Computed values

We ran r2SCAN+rVV10 on K2SmBiSe4 (space group P2/m) and found that its electron DOS effective mass is 0.64 mₑ, its effective density of states for electrons at room temperature is 1.3e+19 cm⁻³, its energy distance from the lowest conduction band to the next is 0.45 eV, its valence-band hole effective mass is 1.1 mₑ, its m_dh* is 3.9 mₑ and its effective density of states in the valence band at room temperature is 1.9e+20 cm⁻³.
We ran r2SCAN+rVV10 on Ag3(CO3)2 (space group P-1, No. 2) and found that its electron DOS effective mass is 2.8 mₑ, its effective density of states for electrons at room temperature is 1.2e+20 cm⁻³, its splitting between the lowest CB and the next like-spin CB is 1.63 eV, its valence-band hole effective mass is 1.7 mₑ, its m_dh* is 5.8 mₑ and its effective density of states in the valence band at room temperature is 3.5e+20 cm⁻³.
When C8H8CaO8 (space group P-1) is calculated with r2SCAN+rVV10, the electron DOS effective mass is 1.9 mₑ, the effective density of states for electrons at room temperature is 6.8e+19 cm⁻³, the energy distance from the lowest conduction band to the next is 0.10 eV, the m_dh* is 21 mₑ, the effective density of states in the valence band at room temperature is 2.4e+21 cm⁻³ and the energy separation ΔE to the next valence band is 0.13 eV.
We ran r2SCAN+rVV10 on sodium gallium telluride (NaGaTe2) (space group I4/mcm, No. 140) and found that its electron DOS effective mass is 0.22 mₑ, its effective density of states for electrons at room temperature is 2.7e+18 cm⁻³, its energy distance from the lowest conduction band to the next is 2.70 eV, its valence-band hole effective mass is 0.52 mₑ, its m_dh* is 1.5 mₑ and its effective density of states in the valence band at room temperature is 4.4e+19 cm⁻³.